r2SCAN+rVV10 predicts that NiVO4 (C2/m) has a net magnetic moment μ of 0.17 Bohr magnetons per atom.

SevenNet-l3i5 (machine-learned potential) gives AuRhO2 (R-3m) a formation energy from the elements of -0.45 eV per atom.

PBEsol gives Co2FeB2 (P4/mbm) a lowest zone-center optical phonon frequency (negative if imaginary) of 93.48 cm^-1.

SCAN gives SbNiF6 (R-3) (at 4.5 GPa) an average DOS within approximately ±0.2 eV of the Fermi level of 0.229 states/eV per atom, a spin polarisation in the vicinity of the Fermi level of -85.94 % and a largest atomic spin magnetic moment of 1.704 μB.

MVS gives SrHOF (P63mc) (+4.5% [1-100]/[11-20] shear strain) a m_e* of 0.52 m0.

HSE06 predicts that AuTlCl4 (C2/m) (constrained to the AuTlBr4 lattice) has a calculated band gap E_g of 2.64 eV.

RPA@PBEsol predicts that MnB2 (Pmmn) (remark: doubtful: it includes the strain energy of another functional's geometry) has a formation energy from the elements of -0.30 eV per atom. When MnB2 (P6/mmm) is measured, the formation enthalpy is -94.14 kJ/mol, or -0.3252 eV/atom (298 K).

mBEEF predicts that BaSrMgGa2Sb4 (Cm) (remark: doubtful) has an average DOS within approximately ±0.2 eV of the Fermi level of 0.174 states/eV per atom.

LDA predicts that Mg6O5Se (C2/m) has a calculated band gap E_g of 2.74 eV.

HSE06 predicts that CrS2 (C2/m) (on the lattice of TiS2) has a calculated band gap E_g of 0.00 eV.

GW (G₀W₀@r2SCAN) predicts that Mg2SnSiN4 (I-4) (-4.5% biaxial strain in the (001) plane, other dimensions held) has a calculated band gap E_g of 4.38 eV.

HSE06 predicts that ZnGeO3 (R-3c) (constrained to the ZnSnO3 lattice) has a calculated band gap E_g of 1.64 eV.

PET-MAD-S 1.6 (machine-learned potential) predicts that ordered Mg0.25Cd0.25Hg0.5Te (P4mm) has an elastic stiffness c44 of 18.70 GPa, a ν_VRH of 0.301, a speed of sound (longitudinal, polycrystalline) of 3.163 km s⁻¹, an aggregate shear-wave velocity V_S of 1.687 km s⁻¹ and a Debye temperature from elastic constants of 184.6 K.

r²SCAN gives ordered Cd0.8Hg0.2Te0.4Se0.6 (Cm) a formation energy from the elements of -0.56 eV per atom.

PBEsol predicts that Co4IrNiAl2 (Cmmm) has a mass density of 9.866 g/cm^3, an avg. NN distance r_NN of 2.501 Å, a lattice parameter a of 5.076 Å, a cell parameter along the b axis of 7.092 Å, a lattice constant c of 5.054 Å and a mean distance between the iridium site and the 12 closest atoms of 2.531 Å.

GW (G₀W₀@r2SCAN) predicts that CsAgCdTe2 (I-4m2) has a lowest photon energy hν with α ≥ 10 μm⁻¹ of 3.320 eV, a power reflection coefficient at 589 nm of 22.20 %, an index of refraction at 589 nm of 2.781, an absorption index k at 589 nm of 0.045, an index of refraction at 193 nm of 1.837 and an absorption index k at 193 nm of 2.157.

evGW@r2SCAN gives LiBa2CuAs2 (P-6m2) a calculated E_g^dir of 1.033 eV.

SevenNet-0 (machine-learned potential) gives PbCdTe2 (C2/m) a formation energy from the elements of -0.38 eV per atom.

PBEsol gives URuIn5 (P4/mmm) (remark: not the ground state) an elastic stiffness c13 of 71.71 GPa, an elastic stiffness c33 of 138.6 GPa, an elastic stiffness c44 of 62.45 GPa, a largest atomic spin magnetic moment of 2.078 μB, a ν_VRH of 0.273 and a speed of sound (longitudinal, polycrystalline) of 4.034 km s⁻¹.

OFR2 gives LiNCO (R3m) a calculated E_g^dir of 4.901 eV.

HSE06@PBE gives InGa5P6 (Pmm2) (+0.75% [100]/[010] shear strain) a calculated E_g^dir of 2.196 eV.

r²SCAN gives HfZrN2O (I4mm) (remark: doubtful) a m_e* of 0.36 m0.

MACE-MPA-0 (machine-learned potential) predicts that Ba2ZrSnO6 (P4/mmm) has a lowest zone-center optical phonon frequency (negative if imaginary) of 79.60 cm^-1.

r2SCAN+D3(BJ)-ATM predicts that ordered CuAl0.5Ga0.5O2 (P-6m2) has a formation energy from the elements of -1.90 eV per atom.

r²SCAN predicts that MnAu3Ga (P21/m) (FM) has a calculated band gap E_g of 0.00 eV.

rev-vdW-DF2 predicts that Ge2S3 (R-3) has a mass density of 3.889 g/cm^3, an avg. NN distance r_NN of 2.437 Å, a lattice parameter a of 6.200 Å, a lattice constant c of 18.58 Å and a mean distance between the sulfur site and the 3 closest atoms of 2.457 Å.

PET-OMat-S+D3(BJ) (machine-learned potential) gives BaLi4Sb2 (R-3m) (+4.5% [0001]/[11-20] shear strain) an E(ε) − E(0) of 2.630 meV/atom and a shearing stress of 0.793 GPa.

PBEsol gives CeCoSi (P4/nmm) (remark: doubtful) an average DOS within approximately ±0.2 eV of the Fermi level of 1.626 states/eV per atom.

r²SCAN gives CrPd3 (I4/mmm) (at 10 gigapascals) a volume strain ε_V of -5.170 %.

HSE06 gives FeCo3Au3 (Cm) (uniaxial [100] strain of +3%) (remark: doubtful: the cells may be in different spin or electronic states, so their differences needn't come from the stated change) a net magnetic moment μ of 1.35 Bohr magnetons per atom.

r2SCAN+D3(BJ) predicts that CuClI (P-1) (uniaxial [100] strain of +0.75%) has an average DOS within approximately ±0.2 eV of the Fermi level of 0.556 states/eV per atom, an E(ε) − E(0) of -0.002 meV/atom and a uniaxial tensile stress (negative in compression) of 0.090 GPa.

AM05 gives LaMnGe (Pmmn) (90° spin spiral) a net magnetic moment μ of 0.00 Bohr magnetons per atom.